DFT results

compound, symmetry, case, functional, remark, result
KNa2PO3S, "Cm, monoclinic", -, r2SCAN+D3(BJ), doubtful: it includes the strain energy of another functional's geometry, ΔEf -2.13 eV atom⁻¹
AsSeBr, "P3m1, trigonal", at the lattice parameters of AsSeCl, HSE06+D3(BJ), -, calculated VBM–CBM gap 1.38 eV
Y6C3Se2S, "C2/m, monoclinic", -, HSE, -, calculated VBM–CBM gap 0.40 eV
tungsten chromium nitride (WCrN), "P4/nmm, tetragonal", -, SCAN, -, V/N 10.5 Å³ per atom